B- and P-doped silica glass with B:P:Si = 3:2:14 (simulated as Si28B6P4O75), one H2O molecule, at one cell's lowest site, centred 2.81 Å from the nearest atom of the undisturbed glass, closest contact H to O 1.88 Å | rev-vdW-DF2 on r2SCAN+rVV10 geometries (remark: not checked against measurements; the glass is a bond-switching model) | incorporation energy E_inc (free-gas reference, negative means bound): -0.56 eV
gaseous CH2(SiH3)2, name: 1,3-disilapropane | binary-encounter-Bethe (BEB) theory on Hartree-Fock orbitals with an ωB97M-V threshold (remark: not checked against measurements) | peak position of the electron-impact ionization cross section: 64 eV
otherwise H-covered Ge0.875Sn0.125(001)-2×1, strained to the lattice of Ge (−1.9%), reaction Cl* + H* → HCl(g) (recombinative desorption) at neighbouring atoms of two dimers in one row (Ge-Cl and Ge-H), 2.56 nm² cell | RPBE//r2SCAN+rVV10 (remark: r2SCAN+rVV10 missed its lab check on barriers; one random arrangement of the alloy; the saddle may be that of another motion) | activation energy: 1.57 eV | energy barrier of the reverse surface reaction, from adsorbed products: -0.14 eV | Ea,overall incl. desorption (largest energy increase from any state to a later one): 1.72 eV
GaAl7N8 [Cm], interstitial Ni, an ordered alloy | r2SCAN with HSE06 band edges (remark: a lower state may be missing) | ZPL energy for electron capture by the +1 charge state: 2.67 eV | Franck–Condon relaxation energy on electron trapping by the +1 charge state: 0.78 eV | average phonon energy for electron capture in charge state +1: 72 meV | Huang–Rhys factor S (lower bound, electron capture, q = +1): 10.8 | classical barrier for nonradiative electron capture in the +1 charge state: 1.14 eV | emission bandwidth at 300 K for electron capture by a center of charge +1: 0.59 eV
platinum silicide (PtSi) [Pnma], free-standing (100) nanofilm (thickness 0.84 nm), 12 atomic layers, both faces Si-terminated and cut 0.96 Å above the next Pt layer, 300 K, current along [001] | RPBE on rescaled r2SCAN geometries (remark: not checked against measurements) | Sharvin conductance per unit width: 3.68 G₀/nm | Sharvin conductance per unit cross section GSh/A: 0.335 ×10¹⁵ S/m² | specific ballistic conductance (G/A) divided by its bulk value: 0.873 | conductivity relative to bulk at the same constant relaxation time: 0.607
H-terminated GaN(0001), reaction SiH2(g) + H* → SiH3* (insertion in a surface bond) at a surface Ga atom, H on three top atoms in four, 1.05 nm² cell | r2SCAN+rVV10 | TS distance between the Si and Ga atoms that become bonded: 2.67 angstrom | TS distance between the Si and H atoms that become bonded: 1.57 angstrom | TS bond length of the Ga–H bond that is cleaved: 1.91 angstrom | νi(TS), lower bound: 290 cm⁻¹
hydroxylated monoclinic HfO2 (-111) facet with 2.3 terminal OH and 2.3 μ-OH groups per nm², N atom (bonded to 3 F, and to Hf of the surface) of intact adsorbed NF3, coverage 0.76 per nm² | PBEsol ΔSCF on r2SCAN+rVV10 geometries (remark: its lab check passed, but had no case like this; at best metastable, as a reacted form is lower; less sure, as electrons probably drifted into a level that the hole pulls down) | N 1s XPS peak position on a binding-energy scale zeroed at the adsorbate-free surface's vacuum level and calibrated with one measured line: 412.24 eV
bixbyite indium(III) oxide [Ia-3], N interstitial (N_i), charge 0, spin 1/2, about C1 symmetry, nucleus: N with 1 O at 1.34 Å and 3 In at 2.13 to 2.40 Å, part of the defect and with the most spin | HSE06 | a_iso(¹⁴N): 18.3 MHz | axial part b of the ¹⁴N hyperfine interaction (A∥ = a_iso + 2b): 28.2 MHz | ¹⁴N nuclear quadrupole coupling constant: -5.61 MHz | quadrupolar asymmetry parameter ηQ: 0.57 | net unpaired spin inside the atomic Voronoi polyhedron: 0.547 electrons | atomic s spin population ρs (PAW sphere): 0.013 electrons
zinc-blende SiGe [F-43m], interstitial Si, an ordered alloy, charge 0, atom: Si with 4 Si at 2.35 to 2.49 Å and 1 Ge at 2.56 Å, part of the defect | HSE06 ΔSCF on r2SCAN geometries (remark: such values missed their lab check; one k-point can split like atoms by about 0.3 eV; the frozen core may make Si's shifts 10 to 20% too large) | Si 2p BE shift vs. pristine crystal: 0.14 eV
*COOH → *COH + *O over Mo(321) | r2SCAN+rVV10//rev-vdW-DF2 (remark: the same calculation in rev-vdW-DF2 missed its lab check) | activation energy from the adsorbed reactant: 0.61 eV
gas-phase reaction P(iBu)3 → PH(iBu)2 + Me2C=CH2 | transition-state theory on CCSD(T)//PBE0-D3(BJ) (remark: not checked against measurements) | base-10 logarithm of the high-pressure limiting rate constant (in s⁻¹) at 200 °C: -20.8 | base-10 logarithm of the high-pressure limiting rate constant (in s⁻¹) at 300 °C: -14.8 | base-10 logarithm of the high-pressure limiting rate constant (in s⁻¹) at 400 °C: -10.5
ruthenium aluminide (RuAl) [Pm-3m], random substitution of ruthenium by copper, 6.1 per 100 lattice sites, or 12% of the Ru sites | PBEsol | volumetric mass density: 7.79 g cm⁻³ | volumetric strain with respect to the ideal crystal with an equal number of sites (error bar of at least 0.5 percentage points): -0.2 %
SiH4 on monoclinic ZrO2(001) after fluorination to 7.5 bridging F per square nanometre, coverage 0.93 per nm², intact | r2SCAN+rVV10 | net charge of the adsorbed species by Bader partitioning: 0.05 e | adsorption-induced change in vacuum level, ΔE_vac: -0.37 eV
surface decomposition of SiI3* to SiI2* + I* on the Si termination of TaSi2(10-12) | harmonic transition-state theory on RPBE//rev-vdW-DF2 (remark: the surface itself rearranges) | base-10 logarithm of the per-site reverse rate constant in s⁻¹ at 300 °C and unit coverages: 9.8
amorphous mixed oxide of indium, gallium and zinc in the atomic proportions 2:1:1, Zn atom (bonded to 4 O; 3.53 Å from the defect) at an O vacancy holding one H (charge +1; as H on metal; the missing O was bonded to 1 In, 1 Ga and 1 Zn; nearest metals Ga at 1.8 Å, In at 2.3 Å, Zn at 2.6 Å, Ga at 3.3 Å and Zn at 3.5 Å) | r²SCAN (remark: such values missed their lab check; a learned potential made the glass) | electric quadrupole interaction constant C_Q(⁶⁷Zn): -37.9 MHz | ηQ: 0.12
single In atom on freestanding pristine monolayer 1T-TiS2, where it lands, in a periodic sheet of 48 atoms | r2SCAN+rVV10 | Φ (atom side): 5.17 eV
Cl atom loss from gaseous FeCl2(CO) to form FeCl(CO) | PBE0-D3(BJ)//ωB97X-D3(BJ) (remark: not checked against measurements) | energy required to break the bond at T = 0 K: 3.52 eV
free-standing h-BN monolayer with one six-membered ring removed, plus one Au adatom, where it lands, in a periodic sheet of 66 atoms | r2SCAN+rVV10 | ε_HOMO relative to E_vac on the atom's side: -3.87 eV | lowest unoccupied molecular orbital (LUMO) energy with respect to the vacuum on the atom's side of the sheet: -3.08 eV
clean Ru(0001), surface Ru atom (bonded to H and 9 Ru, and to Si of the adsorbate; 0.1 Å above the adsorbate-free surface's top heavy atom; one of 2 alike) beside reacted SiH2(NHtBu)2 (split into C8H21N2Si (on Ru) and H (on Ru)), coverage 0.63 per nm² | RPBE ΔSCF on r2SCAN+rVV10 geometries (remark: its lab check passed, but had no case like this; other products may be lower) | Ru 3d5/2 BE (vs. EF, one-point calibration to experiment): 279.62 eV | Ru 3d5/2 BE shift from the substrate signal: -0.37 eV
gallium(III) arsenide (GaAs), arsenic–gallium divacancy (V_As–V_Ga), charge -1, spin 1/2, about Cs symmetry, nucleus: As with 4 Ga at 2.45 to 2.46 Å, 6.22 Å from the atom with the most spin | HSE06 (remark: this charge is never the stable one; the isotropic part lacks core polarization; in a test radical the isotropic part was over 25% off the all-electron value) | principal HFCC A(⁷⁵As), smallest in magnitude: 31.2 MHz | principal HFCC A(⁷⁵As), intermediate in magnitude: 32.1 MHz | largest-magnitude principal value of the ⁷⁵As hyperfine tensor: 46.5 MHz
gas-phase reaction InH2Me → InH + CH4 | PBE0-D3(BJ) (remark: not checked against measurements) | ΔH(298 K) of reaction: -21.0 kJ mol⁻¹ | reaction entropy at 298 K and 1 bar: 103 J/(mol K)
Co/Si-terminated CoSi(100) slab with B substituted for one of its top-layer Si atoms | rev-vdW-DF2 (remark: this method missed its lab check on pure metals) | energy of the impurity at this site relative to the same kind of site 4.4 Å deep (negative means more stable here): -0.11 eV
the gas-phase dissociative electron attachment e⁻ + TiClI → TiCl + I⁻ | CCSD(T)//ωB97X-D3(BJ) (remark: not checked against measurements) | 0 K thermochemical threshold energy: 0.75 eV
IGZO (InGaZnO4) [P2/m], Os dopant on a Ga site (Os_Ga), Ga and Zn ordered in rows, charge +2, spin 1/2, about Cs symmetry, nucleus: Zn with 4 O at 1.92 to 2.05 Å, 3.26 Å from the atom with the most spin, mean of 2 alike | r2SCAN on HSE06 geometries (remark: the isotropic part lacks core polarization) | isotropic part of the zinc-67 hyperfine coupling: 8.48 MHz | Zn-67 anisotropic HFCC A_dip (A∥ = A_iso + 2A_dip): 0.41 MHz